Computed values

Formula & System & Method & Distance from the Rh atom to its nearest neighbour, P (charge -1) [Å] & Displacement of the Rh atom from the lattice site (charge -1) [Å] & Distance from the Rh atom to its nearest neighbour, P (charge -2) [Å] & Displacement of the Rh atom from the lattice site (charge -2) [Å] \\
\hline
zincblende gallium monophosphide & Rh-for-Ga substitution & DD-RSH-CAM & 2.26 & 0.17 & 2.27 & 0.21 \\